Simulation summary

Compound	Symmetry	System	Functional	Remark	Result	measured
Mg4ZnS5	R3m	-1.5% uniaxial strain along [11-20]	DFT (LDA)	-	hole eff. mass (directional harmonic avg.) 0.636 m_e	-
LiVRhTl	F-43m	on the lattice of LiTaRhTl	DFT (LDA)	doubtful: the gap is so narrow that the bands may be inverted	hole eff. mass (directional harmonic avg.) 0.297 m_e	-
zinc cadmium tin oxide (ZnCdSn2O6)	R3, rhombohedral	-	DFT-PBEsol	-	hole eff. mass (directional harmonic avg.) 2.061 m_e	-
CaAt2	P-3m1, trigonal	-	DFT-PBEsol	-	hole eff. mass (directional harmonic avg.) 0.604 m_e	-
C7H9NO2Se	P1, triclinic	-	HSE06+D3(BJ)	doubtful	hole eff. mass (directional harmonic avg.) 3.140 m_e	-
indium gallium aluminum selenide (InGa3Al4Se8)	P3m1, trigonal	-	rev-vdW-DF2	-	hole eff. mass (directional harmonic avg.) 0.394 m_e	-
calcium oxide (CaO2)	C2/c, monoclinic	-	DFT-PBEsol	doubtful	hole eff. mass (directional harmonic avg.) 2.343 m_e	-
Hf-Cr-Ru-Al compound HfCrRuAl	F-43m, cubic	-	r2SCAN+SOC	doubtful: the gap is so narrow that the bands may be inverted	hole eff. mass (directional harmonic avg.) 0.128 m_e	-
C22H12S4	P-1, triclinic	at a pressure of 2 GPa	rVV10	doubtful: the cell isn't fully relaxed	hole eff. mass (directional harmonic avg.) 3.529 m_e	-
C6H2B2Cl2Se4	P-1, triclinic	at a pressure of 2 GPa	r2SCAN+D4	doubtful	hole eff. mass (directional harmonic avg.) 1.998 m_e	-
calcium scandium bismuth oxide (Ca2ScBiO6)	Fm-3m, cubic	-	DFT-PBEsol	-	hole eff. mass (directional harmonic avg.) 1.151 m_e	-
Cl3F	Cmc21, orthorhombic	-	v2-sregTM	doubtful	hole eff. mass (directional harmonic avg.) 5.688 m_e	-
copper aluminum sulfide (CuAlS2)	P42/m, tetragonal	cell parameters taken from CuAlSe2	DFT-PBEsol	-	hole eff. mass (directional harmonic avg.) 1.278 m_e; VRH shear modulus G 6.09 GPa; Hill Young's modulus EH 13.94 GPa; elastic tensor component C11 10.44 GPa; elastic tensor component C12 -1.18 GPa	unstrained CuAlS2 (I-42d): hole mass = 1.1 m_e (single crystal, heavy holes, topmost valence band V1, from exciton translation mass 1.0-1.3, exciton reflectivity analysis)
CsBe4As3	P4/mmm	+3% uniaxial strain along [001], other dimensions held	mBEEF	-	hole eff. mass (directional harmonic avg.) 0.294 m_e; E_strained − E_unstrained 3.774 meV/atom; uniaxial stress σ (positive in tension) 2.156 GPa	-
C6H4ClNO2	P-1, triclinic	at a pressure of 4.5 GPa	r2SCAN+D3(BJ)	-	hole eff. mass (directional harmonic avg.) 2.711 m_e	-
Ag2AlInSTe3	P1, triclinic	-	DFT-PBEsol	-	hole eff. mass (directional harmonic avg.) 0.206 m_e	-
C2H12Ga2N2	P21/c	at 8 GPa	vdW-DF-C09	-	hole eff. mass (directional harmonic avg.) 1.422 m_e	-
Ba2BiTaO6	Pmm2	-3% uniaxial strain along [010]	DFT-PBEsol	doubtful	hole eff. mass (directional harmonic avg.) 1.071 m_e	-
GaVO4	C2/m	-	DFT (r2SCAN)	-	hole eff. mass (directional harmonic avg.) 2.140 m_e	-
zirconium titanium oxide (Zr3TiO8)	I-42m, tetragonal	(001)-plane biaxial strain: +1.6%	DFT (r2SCAN)	doubtful	hole eff. mass (directional harmonic avg.) 1.734 m_e	-
C8H18N2O4	C2/m	-	HSE06+D3(BJ)	doubtful	hole eff. mass (directional harmonic avg.) 3.590 m_e	-
PbAu2SiSe4	I222, orthorhombic	-	MS0	-	hole eff. mass (directional harmonic avg.) 0.810 m_e	-
magnesium phosphide (MgP2)	Cmce, orthorhombic	-	LAK	-	hole eff. mass (directional harmonic avg.) 0.806 m_e	-
orthorhombic ZnSiN2	-	-	GLLB-SC	-	hole eff. mass (directional harmonic avg.) 1.384 m_e	-
PbCd2SeTe2	Cm, monoclinic	-	OFR2	-	hole eff. mass (directional harmonic avg.) 0.693 m_e	-
potassium oxide (KO)	Cmce, orthorhombic	ε = +1.5% along [100], all other strain components zero	DFT (r2SCAN)	-	hole eff. mass (directional harmonic avg.) 4.056 m_e; E_strained − E_unstrained 0.650 meV/atom; uniaxial stress σ (positive in tension) 1.039 GPa	-
RbPbBr3	R-3c	-	r2SCAN+SOC	-	hole eff. mass (directional harmonic avg.) 0.242 m_e	-
magnesium gallium oxide (Mg2Ga2O5)	P63/mmc, hexagonal	-	TASK	doubtful	hole eff. mass (directional harmonic avg.) 1.985 m_e	-
Cd5ZnSSe5	P3m1	-3% biaxial strain in the (0001) plane, other dimensions held	GLLB-SC	-	hole eff. mass (directional harmonic avg.) 0.315 m_e	-
lithium scandium niobium oxide (LiSc2NbO6)	R3, rhombohedral	-	DFT-PBEsol	doubtful	hole eff. mass (directional harmonic avg.) 3.309 m_e	-
copper aluminum bromide (CuAlBr4)	I-4, tetragonal	-	DFT (r2SCAN)	doubtful	hole eff. mass (directional harmonic avg.) 3.988 m_e	-
LaHfNO2	Pmma, orthorhombic	-	LAK	doubtful	hole eff. mass (directional harmonic avg.) 0.687 m_e	-